Computed values

harmonic transition-state theory on optB88-vdW//rev-vdW-DF2 gives the reaction Ir(C2H4)2(Cp)* → Ir(C2H4)(Cp)* + C2H4* on Ir(211) (remark: the same calculation in rev-vdW-DF2 missed its lab check on barriers; an adsorbate's ring lies on the surface, and has nearly left its metal; it probably has a faster way to split; only an estimate, as no saddle converged; further bonds break past the saddle) a log10(k1/s⁻¹), forward step, T = 200 °C of 9.1, a log10(k1/s⁻¹), forward step, T = 300 °C of 9.7, a log10(k1/s⁻¹), forward step, T = 400 °C of 10.2 and a log10(k_rev/s⁻¹) at 300 °C, per site at unit coverages of 5.8.